| Compound | Symmetry | System | Theory | Average lattice thermal conductivity at 800 K from the Boltzmann transport equation (HSE06) [W m-1 K-1] | Smallest principal value of the HSE06 BTE lattice thermal conductivity tensor at 800 K [W m-1 K-1] | Ratio of κ<sub>L</sub> along the most conductive direction to that along the least conductive at 800 K (Boltzmann transport, HSE06) | Average fractional linewidth Γ/ω at T = 800 K from the HSE06 phonon BTE [%] | Proportion of lattice thermal conductivity due to interband phonon tunnelling at 800 K (Boltzmann transport, HSE06) [%] |
|---|---|---|---|---|---|---|---|---|
| MgIr2S4 | Fd-3m | temperature: 800 | Boltzmann equation in the hybrid HSE06 | 10.66 | 10.66 | 1.00 | 1.26 | 2.23 |